| formula | symmetry | system | theory | remark | activation energy for migration in the [001] direction [eV] | upper bound on the migration barrier for three-dimensional diffusion [eV] | energy of the highest solute–vacancy exchange transition state above the lowest-energy solute–vacancy pair [eV] |
|---|---|---|---|---|---|---|---|
| CuAl2 | I4/mcm | K migration by the vacancy mechanism, on Al's site, paired with a vacancy of Al | PBEsol on r2SCAN geometries | not checked against measurements; activation energies built on it missed their lab check | 2.04 | 2.07 | 1.95 |
| NbSi2 | P6222 | V migration by the vacancy mechanism, on Nb's site, paired with a vacancy of Nb | r2SCAN | not checked against measurements; an upper bound; activation energies built on it missed their lab check | 4.98 | 5.11 | 4.31 |